First-principles data

aqueous-phase reaction between NH₂OH and Si(OH)(GeH₃)₃ forming Si(OH)(GeH₃)₂(ONH₂) and GeH₄, undissociated molecules at 1 mol/L in pure water, no explicit solvent | DLPNO-CCSD(T)/CBS//B3LYP-D4 plus ωB97M-V/SMD solvation (remark: checked against only a few measurements) | reaction free energy at 25 °C -72.7 kJ mol⁻¹
aqueous process yielding P(O)(OH)₂(OAlCl₂(H₂O)) + PH₃ from H₃PO₄ + AlCl₂(PH₂)(H₂O), undissociated molecules at 1 mol/L in pure water, no explicit solvent | PBE0-D3(BJ)/SMD//B3LYP-D4 (remark: checked against only a few measurements) | reaction free energy at 25 °C -109.6 kJ mol⁻¹
the aqueous reaction HF + SiH2(OH)(GeH3) → SiH2F(GeH3) + H2O, undissociated molecules at 1 mol/L in pure water, no explicit solvent | LC-ωPBE-D3(BJ)/SMD//B3LYP-D4 (remark: checked against only a few measurements; the continuum hydrates HF too weakly) | reaction free energy at 25 °C -30.7 kJ mol⁻¹
aqueous reaction HF + H16Ge10 (SMILES [GeH2]1[GeH]2[GeH2][GeH]3[GeH2][GeH]1[GeH2][GeH]([GeH2]2)[GeH2]3) → H17FGe10 (SMILES [F][GeH2][GeH]1[GeH2][GeH]2[GeH2][GeH2][GeH2][GeH]([GeH2]1)[GeH2]2), undissociated molecules at 1 mol/L in pure water, no explicit solvent | ωB97M-V/C-PCM//B3LYP-D4 (remark: checked against only a few measurements) | reaction free energy at 25 °C 24.4 kJ mol⁻¹
aqueous-phase reaction between S(O)₂(OH)(OOH) and Ge(OH)(SiH₃)₃ forming H₂SO₄ and Ge(OH)(SiH₃)₂(OSiH₃), undissociated molecules at 1 mol/L in pure water, no explicit solvent | r2SCAN-D4/SMD//B3LYP-D4 (remark: checked against only a few measurements) | reaction free energy at 25 °C -445.2 kJ mol⁻¹
aqueous-phase reaction between NH₂OH and SiH(OH)(SiH₃)₂ forming Si(OH)(ONH₂)(SiH₃)₂ and H₂, undissociated molecules at 1 mol/L in pure water, no explicit solvent | LC-ωPBE-D3(BJ)/SMD//B3LYP-D4 (remark: checked against only a few measurements) | reaction free energy at 25 °C -60.1 kJ mol⁻¹
the aqueous reaction HCl + Ti(OH)3(OTiF2(OH)) → TiF2Cl(OH) + Ti(OH)4, undissociated molecules at 1 mol/L in pure water, no explicit solvent | ωB97M-V/C-PCM//B3LYP-D4 (remark: checked against only a few measurements) | reaction free energy at 25 °C 2.3 kJ mol⁻¹
aqueous-phase reaction between H₂O₂ and GeF(OH)₂(GeH₃) forming H₂O and GeF(OH)₂(OGeH₃), undissociated molecules at 1 mol/L in pure water, no explicit solvent | LC-ωPBE-D3(BJ)/SMD//B3LYP-D4 (remark: checked against only a few measurements) | reaction free energy at 25 °C -353.9 kJ mol⁻¹
the aqueous reaction NH2OH + GeH2(OH)(SiH3) → GeH2(OH)(ONH2) + SiH4, undissociated molecules at 1 mol/L in pure water, no explicit solvent | DLPNO-CCSD(T)/CBS//B3LYP-D4 plus ωB97M-V/SMD solvation (remark: checked against only a few measurements) | reaction free energy at 25 °C -23.7 kJ mol⁻¹
aqueous-phase reaction between S(O)₂(OH)(OOH) and SiF(OH)₂(CH₂SiH₃) forming H₂SO₄ and SiF(OH)₂(OCH₂SiH₃), undissociated molecules at 1 mol/L in pure water, no explicit solvent | PBE0-D3(BJ)/SMD//B3LYP-D4 (remark: checked against only a few measurements) | reaction free energy at 25 °C -314.5 kJ mol⁻¹
the aqueous reaction HF + Ge(GeH3)3(OGeH3) → GeF(GeH3)3 + GeH3(OH), undissociated molecules at 1 mol/L in pure water, no explicit solvent | LC-ωPBE-D3(BJ)/SMD//B3LYP-D4 (remark: checked against only a few measurements; the continuum hydrates HF too weakly) | reaction free energy at 25 °C -33.9 kJ mol⁻¹
aqueous-phase reaction between H₂O₂ and Si(OH)(GeH₃)₂(SiH₃) forming H₂O and Si(OH)(GeH₃)(SiH₃)(OGeH₃), undissociated molecules at 1 mol/L in pure water, no explicit solvent | LC-ωPBE-D3(BJ)/SMD//B3LYP-D4 (remark: checked against only a few measurements) | reaction free energy at 25 °C -438.1 kJ mol⁻¹